Computed values

RPBE//rev-vdW-DF2 gives the dissociation of adsorbed CH3CH2I into adsorbed CH2CH2I and H on Rh(111) at an EtCp precoverage of 1.9 nm⁻² (surface cell area 1.57 nm²) (remark: the barrier may be too high, as the path starts above the reactants' lowest state; only an estimate, as no saddle converged; a reactant or product has no intact minimum; further bonds break past the saddle) an activation energy from the adsorbed reactant of 1.60 eV. ωB97M-V//r²SCAN+rVV10 predicts that the etch step SOCl2(g) → Cl (on 4 Sr) + SOCl (on 1 O and 3 Sr), with the surface's Ti-O, Sr-O, Sr-O and Sr-O parted (SOCl2 breaking its S-Cl bond) on bare SrO-terminated tetragonal SrTiO3(001) (1.21 nm² surface cell) (remark: not checked against measurements; a higher saddle may lie on the way; a lower path may exist; the path starts from an adduct; the saddle covers only a later part of the step; the saddle covers only part of the step; the saddle may be that of another motion) has a barrier height for the reverse reaction of 1.10 eV. PBE0-D3(BJ)/SMD//B3LYP-D4 gives HO2⁻-induced In–O scission in In(OH)2(H2O)-OIn(OH)2(H2O) (a cluster mimicking In2O3) in aqueous medium via a pathway that preserves the reagent's O–O bond (3 extra explicit H2O, [etchant] = 1 M, incoming ligand coordinates to the metal first) (remark: this method missed its lab check; includes the metal's uptake of water; the metal may hold too few waters; forms with a further bridge, which can be much lower, were left out) a TS3 free energy vs. free reactants (In-O bond rupture, 25 °C) of -31.3 kJ mol⁻¹ and a ΔG(separated reactants → product complex) at 25 °C of -34.2 kJ mol⁻¹. HSE06 predicts that a Ge-for-Al substitution complexed with an Y-for-Al substitution in sapphire (aluminum(III) oxide) (charge 0, spin 1/2, about C3 symmetry, nucleus: Ge with 6 O at 1.98 to 2.12 Å, part of the defect and with the most spin) (remark: this charge is never the stable one; the isotropic part lacks core polarization) has a smallest-magnitude principal value of the ⁷³Ge hyperfine tensor of -1651 MHz, a principal HFCC A(⁷³Ge), intermediate in magnitude of -1651 MHz and a largest-magnitude principal value of the ⁷³Ge hyperfine tensor of -1652 MHz. LAK ΔSCF on r²SCAN geometries gives a metal with a share of the trapped electrons at an O vacancy holding one H (charge -1; with two electrons trapped on metals) in amorphous In-Ga oxide (In:Ga = 3:1) (remark: not checked against measurements; a learned potential made the glass; most sites may ionize in a larger cell; some sites aren't minima in HSE06; some sites include a lasting rearrangement of the glass; most sites are probably less stable than at charge +1) a 1σ spread of the Ga 2p core-level binding-energy shift over 8 sites where that atom is Ga of 0.29 eV and a 1σ spread of the In 3d core-level binding-energy shift over 25 sites where that atom is In of 0.24 eV. rev-vdW-DF2 gives an ordered monolayer of the sulfonic acid C10H5F17O3S (R-SO3H → RSO3* + ½ H2, R = 1H,1H,2H,2H-perfluorodecyl) on bare Al(111) (2.9 molecules per nm², 1 per cell) a number of gauche defects in the tails of 0 per cell, an average number of molecule–surface bonds of 2 per molecule and an average adsorbate–substrate bond length d(O–Al) of 1.96 Å. LAK on r²SCAN geometries gives a Ga atom (bonded to 6 O at 1.95 to 2.13 Å) in amorphous form of Ga2O3 (pristine, quenched model 8) (remark: such values missed their lab check; a learned potential made the glass) a C_Q (e²qQ/h) of ⁷¹Ga of 15.6 MHz. PBEsol predicts that the band of the rock of CH3 bonded to N (the higher in wavenumber of 2 such; one mode per cell) at the reacting site after the step O-HfCl3* + Me2NNH2 → O-HfCl2(NHNMe2)* + HCl (earlier: HfCl4 binds at O-H and loses Cl as HCl) on SiO2(101) (α-cristobalite, 4.9 single silanols/nm²) (cell area 1.6 nm²) (remark: not checked against measurements; the product may have lower forms) has an infrared intensity per cell for polarization perpendicular to the surface of 2.6 km/mol. r²SCAN+rVV10 predicts that antipolar Pbca-Hf0.75Zr0.25O2 with 6.25% of the host cations replaced by lanthanum and 1.56% of the oxygen sites left vacant to compensate (relaxed lattice parameters and positions (zero stress), one Hf23Zr7La2O63 SQS, no configurational averaging) has a mean atomic charge of La from Bader analysis of 2.14 e, a mean atomic charge of Hf from Bader analysis of 2.73 e, a mean atomic charge of Zr from Bader analysis of 2.68 e and a mean atomic charge of O from Bader analysis of -1.36 e. harmonic transition-state theory on RPBE//rev-vdW-DF2 predicts that the reaction H2* + Br* → HBr* + H* on Si-terminated ZrSi2(021) (axes c < a < b) has a log10 of the forward reaction rate per site in s⁻¹ at unit coverages and 200 °C of -0.2, a log10 of the forward reaction rate per site in s⁻¹ at unit coverages and 300 °C of 2.1, a log10 of the forward reaction rate per site in s⁻¹ at unit coverages and 400 °C of 3.7 and a lg(k_rev/s⁻¹) at 300 °C, site-normalised, unit coverages of 9.8. optB88-vdW//rev-vdW-DF2 predicts that CH3CH(CH3)CH3 adsorbed on the Al/Ru termination of RuAl(110) (remark: the same calculation in rev-vdW-DF2 missed its lab check on binding energies) has a G_ads (harmonic), 10 Pa, 200 °C of 0.45 eV, a G_ads (harmonic), 10 Pa, 300 °C of 0.68 eV and a G_ads (harmonic), 10 Pa, 400 °C of 0.90 eV. ωB97M-V//ωB97X-D3(BJ) gives gaseous TaF4(NiPr2) (name: (diisopropylamido)tetrafluorotantalum) (remark: not checked against measurements) an ionization energy without geometry relaxation of 9.52 eV, an EA (vertical) of 0.10 eV, an adiabatic electron affinity (EA_a) of 0.81 eV and an anion vertical detachment energy of 1.56 eV. optB88-vdW//rev-vdW-DF2 gives CH3CH2C* → CH3CHC* + H* on Al/Cu-terminated θ-CuAl2(101) (remark: the same calculation in rev-vdW-DF2 missed its lab check) an activation energy from the adsorbed reactant of 1.04 eV. HSE06 gives an N dangling bond (backed by three Ga) with Se in place of the N near the interface of SiO2 on the polar faces of Al0.25Ga0.75N (1.1 Å into the Al0.25Ga0.75N from interface 2, the N face, (000-1), of Al0.25Ga0.75N against SiO2) (remark: one site in one model; the defect moves or rebonds away from this site; this method missed its lab check) a one third of the trace of the 17O hyperfine tensor A, atom with the most spin, charge state +1 of -91.9 MHz. r2SCAN predicts that Al self-interstitial migration along the CsCl-type IrAl Σ3[1-10](112) STGB (remark: not checked against measurements) has a segregation energy relative to the same defect in bulk IrAl (negative = favourable) of -2.92 eV. r²SCAN on HSE06 geometries predicts that N on O's site next to Sc on Hf's site in HfZrO4 [Pc] (polar orthorhombic phase, Hf and Zr in alternate (001) planes, charge +1, spin 1/2, on the O site with 2 Hf and 1 Zr at a mean 2.11 Å, about C1 symmetry, nucleus: Zr with 7 O at 2.04 to 2.44 Å, 3.25 Å from the atom with the most spin) (remark: the isotropic part is numerically unsure by about 3 MHz; the isotropic part lacks core polarization; in a test radical the isotropic part was over 25% off the all-electron value) has an isotropic hyperfine parameter a for zirconium-91 of -13.1 MHz. RPBE//rev-vdW-DF2 gives the reaction Al(CH3CH(CH2)CH3)Br* → Al(CH3CH(CH2)CH3)* + Br* on Al-terminated D023-ZrAl3(110) an activation energy from the adsorbed reactant of 0.11 eV. r2SCAN predicts that a substitutional N atom complexed with a substitutional Sn atom in elemental silicon (net spin moment: 1 μB for charge 0, 0 μB for charge -1) (remark: such values missed their lab check) has an emission FWHM at 0 K for hole capture in charge state -1 of 0.17 eV. RPBE//r²SCAN+rVV10 predicts that the etch step O3(g) → O (on 1 Ti) + O2 (on 2 Ti) (O3 breaking its O-O bond) on clean TiN(100) (1.16 nm² surface cell) (remark: not checked against measurements) has an activation barrier relative to the adsorbed state of -0.02 eV, a transition state energy with respect to the separated reactants of -3.67 eV and a barrier height for the reverse reaction of 2.82 eV. r²SCAN+rVV10//rev-vdW-DF2 predicts that the elementary step SiHCl3* → SiCl3* + H* on CoSi(100) (Co/Si termination) precovered with 1.9 cyclopentadienyl (Cp) per nm² (surface cell area 1.56 nm²) (remark: the same calculation in rev-vdW-DF2 missed its lab check on clean surfaces' barriers; the slab's lower magnetic state isn't used) has an activation energy from the adsorbed reactant of 0.55 eV. TASK predicts that Si on C's site near the interface of nitrided SiO2 on the polar faces of 4H-SiC (0.7 Å into the 4H-SiC from interface 1, the Si face, (0001), of 4H-SiC against nitrided SiO2, at a site bonded to 4 Si) (remark: one site in one model; includes a wider rearrangement of the stack; its rebonding leaves an atom further out short of a bond; not converged with the cell's size; the same calculation in HSE06 missed its lab check) has an effective Hubbard correlation energy U of the defect at charge +3 of -1.83 eV. r2SCAN gives an O atom (neighbours Ga at 1.86 Å (which has 4 O), In at 2.07 Å (5 O), In at 2.08 Å (6 O); 2.48 Å from the defect) at interstitial H (charge -1; as H on metal; nearest metals In at 1.7 Å, Ga at 2.6 Å, In at 2.7 Å, Ga at 2.8 Å and Zn at 2.8 Å) in amorphous mixed oxide of indium, gallium and zinc in the atomic proportions 1:4:1 (remark: not checked against measurements; a learned potential made the glass; usually not the lowest form at this charge; without the cell's charged background, about 0.2 eV higher per unit of positive charge; with the core hole its sign may differ) a ΔEB(O 1s, initial state) with respect to the pristine-film O average of -0.18 eV and an initial-state contribution to the O 1s binding energy shift, referenced to the same atom with no defect present of -0.93 eV. DD-r²SCAN predicts that Zn on Ga's site next to a vacancy of Ga in wurtzite GaN [P63mc] (net spin 1 μB at charge +1 and 0 μB at charge 0) (remark: the same atoms are lower as another defect; such values missed their lab check) has a vertical emission energy for recombination of a conduction band electron with the defect in charge state +1 of 1.59 eV, an E_opt (vertical), electron photoionization to the conduction band from charge 0 of 2.90 eV, a vertical optical emission energy, defect to valence band, charge 0 before capture of 0.79 eV and a vertical excitation energy from the VBM to the defect level, initial charge state +1 of 2.11 eV. r2SCAN gives an O atom (bonded to 3 In and 1 Ga; 3.82 Å from the defect) at interstitial H (charge +1; as a hydroxyl; nearest metals Ga at 2.4 Å, Zn at 2.6 Å, In at 2.7 Å, Ga at 3.2 Å and Zn at 3.3 Å) in amorphous InGaZnO4 of low density (4.75 g/cm³) (remark: such values missed their lab check; a learned potential made the glass; includes a lasting rearrangement of the glass) a nuclear quadrupole coupling constant C_Q of ¹⁷O of -3.54 MHz and an asymmetry ηQ of the quadrupole coupling tensor of 0.18. rev-vdW-DF2 predicts that the dissociation SiCl4* → SiCl3* + Cl* on the mixed Ni/Si-terminated NiSi(111) surface precovered with 1.9 dmap per nm² (1.54 nm² cell, dmap: 1-dimethylamino-2-propoxide) (remark: this method missed its lab check on clean surfaces' barriers; the layer has a lower arrangement that the search missed; DFT didn't follow the whole path; the clean surface's cell may differ in width) has a ΔEa,app (covered − clean), with gas-phase reference states of -0.18 eV. PBEsol gives Sr4Ti3O10 in the Ruddlesden-Popper structure with 2 substitutional Hf on the Ti sublattice per 2-formula-unit cell (lowest-energy config. found, stress = 0, SG P21/c) (remark: not checked against measurements; the Ruddlesden-Popper cell can't hold tilts that may lower it) an ω_min of the optical phonons at Γ (34-atom cell, nonanalytic term excluded) of 58 cm^-1 and a highest Γ-point optical phonon frequency (34-atom cell, without LO-TO splitting) of 842 cm^-1. r²SCAN+rVV10 predicts that the reaction SiH3Cl(g) → SiH3* + Cl* (dissociative adsorption) at the two atoms of one dimer (bare Si and bare Si) on otherwise H-covered 3C-SiC(001)-2×1 (1.52 nm² cell) (remark: not checked against measurements) has an energy of adsorption before reaction, with negative values for bound states of -0.60 eV and an E(product) − E(separated reactants) of -3.10 eV. r²SCAN-D4//ωB97X-D3(BJ) predicts that the reactant complex of the gas-phase abstraction W((CH3)3CN)2(N(CH3)2)2 + OH → W(CH3C(CH2)(CH3)N)((CH3)3CN)(N(CH3)2)2 + H2O (multiplicity: doublet) (remark: not checked against measurements) has a ΔH_298 with respect to the isolated reactants of -176.7 kJ mol⁻¹. r²SCAN ΔSCF on HSE06 geometries predicts that an O atom (bonded to 4 Hf at 2.11 to 2.33 Å; 1.9 Å into the amorphous HfO2 from the SiO2/HfO2 interface nearest the channel's upper face) in a stack of HfO2/SiO2 on Si0.5Ge0.5(001) pseudomorphically strained to Si (remark: atoms' shifts narrowly missed their lab check; one small model of the interface; the alloy is an ordered stand-in; a final state kept from drawing electrons into an empty level; includes this model's interface dipole) has a shift in oxygen 1s binding energy from the average for atoms inside the amorphous SiO2 layer atop the channel of -1.27 eV. PBEsol ΔSCF on r²SCAN+rVV10 geometries predicts that a surface Hf atom (bonded to 3 O and 3 F, and to Cl of the adsorbate; 2.7 Å below the adsorbate-free surface's top heavy atom) beside intact adsorbed TaCl5 on HfO2 (amorphous, 6.7 surface F per nm²) (adsorbed at an areal density of 0.84/nm²) (remark: its lab check passed, but had no case like this; one small patch, and a learned potential made the glass; the surface is metastable, as it has a lower form; its calibration, in a metal, may not carry over; less sure for a transition metal in a compound) has an EB(Hf 4f7/2) (adsorbate-free surface E_vac = 0, calibrated to one experimental line) of 22.22 eV. r²SCAN+rVV10 gives the band of the rock of CH3 bonded to C (mixed with the twist of CH2 bonded to C and Ir; twist of CH2 bonded to C and Zn; the highest in wavenumber of 3 such; 2 modes per cell) at the reacting site after the step ZnEt2 → ZnEt* + Et* on Ir(111) (clean) (cell area 1.0 nm²) (remark: noisy force constants; the product may have lower forms) a contrib. of named motion to band of 45 %. HSE06 ΔSCF on r²SCAN geometries gives an In atom (with a share of the trapped electrons; neighbours O at 2.18, 2.18, 2.18 and 2.31 Å; nearest metal In at 2.84 Å; 3.67 Å from the defect) at an O vacancy holding one H (charge -1; as H on metal; the missing O was bonded to 1 In, 1 Ga and 1 Zn; nearest metals Zn at 1.9 Å, Ga at 1.9 Å, In at 2.2 Å, Ga at 3.2 Å and In at 3.7 Å) in amorphous mixed oxide of indium, gallium and zinc in the atomic proportions 3:2:1 (remark: not checked against measurements; a learned potential made the glass; metals trap two of the electrons, and in HSE06 such forms are almost never as stable as charge +1; without the cell's charged background, about 0.2 eV higher per unit of positive charge) an EB(In 3d) − ⟨EB(In 3d, defect-free film)⟩ of -0.07 eV.